Compound & Space group & Method & Result \\
\hline
orthorhombic Mn$_{2}$IrCo$_{2}$PdGa$_{2}$ & Fmm2, #42 & GGA-PBEsol & density of states within about 0.4 eV of the Fermi level 0.520 states/eV per atom; spin polarisation near the Fermi level 32.18 %; largest spin moment on one atom 3.298 μB; energy relative to the P-4m2 order 43.15 meV/atom \\
NbNi2Sn & Fm-3m & GGA-PBEsol & bulk modulus 192 GPa \\